[DFT (r2SCAN)] GaP, (Si_{Ga} + v_{Ga}) complex, defect charge -2, Cs point symmetry: mean Si–P distance over 4 neighbors of the defect Si atom in a 64-site cell with one k-point = 2.284 Å, total magnetic moment (spin contribution) = 0 Bohr magnetons